Calculated properties

orthorhombic ordered Sn0.5Ge0.5InP2 (Fmm2), +3% biaxial strain in the (001) plane / DFT-r2SCAN / volume 24.3 Å^3/atom